Calculated properties

Task: estimate the r²SCAN result for YHfZn₄ [Pmmm, #47].
Answer: ε′(633 nm) -5.2 and imaginary part of the dielectric constant at a wavelength of 633 nm 14

Task: estimate the r2SCAN+U result for CaMo3(BO3)4 [C2].
Answer: electron DOS effective mass 5.1 m0, effective density of states in the conduction band at room temperature 2.9e+20 cm⁻³, CB1–CB2 separation within the CBM spin channel 3.11 eV, absolute energy difference between the majority- and minority-spin conduction band edges 1.25 eV, effective mass of holes 5.7 m0 and valence band DOS mass 5.4 m0

Task: estimate the r2SCAN+rVV10 result for Rb2SnTe2 [Cmc21].
Answer: n(Rb 4p) per atom summed over filled states 6.0, centre of gravity of the occupied Rb 4p states with respect to the top of the valence band -11.23 eV, n(Sn 5s) per atom summed over filled states 1.7, centre of gravity of the occupied Sn 5s states with respect to the top of the valence band -6.11 eV, n(Sn 5p) per atom summed over filled states 2.2 and n(Te 5s) per atom summed over filled states 1.8

Q: What does r2SCAN+rVV10 give for AgSb₂Se₄ [C2/m, #12]?
A: The ε′(633 nm) is 20 and the imaginary part of the dielectric constant at a wavelength of 633 nm is 8.0.

Q: What does r²SCAN give for TiPt₇Si₂ [I4/mmm, #139]?
A: The ε2^inter(3 eV) is 20 and the ε2^inter(5 eV) is 7.8.

Task: estimate the r²SCAN result for ordered Rb₁.₅K₀.₅MgSn [Pm, #6].
Answer: magnitude of the Mg quadrupole coupling constant 19.4 MHz and highest Mg NQR frequency 5.81 MHz

Q: What does r²SCAN give for Cr₃GaCN [P3̄m1, #164]?
A: The mean Bader atomic volume of chromium is 9.1 Å3, the mean Bader atomic volume of gallium is 17.2 Å3, the mean Bader atomic volume of carbon is 10.0 Å3 and the mean Bader atomic volume of nitrogen is 10.0 Å3.

Q: What does r2SCAN+rVV10 give for Na₂PaHfTe₄ [P2/m, #10]?
A: The N(EF) including spin-orbit coupling is 0.46 per eV per atom.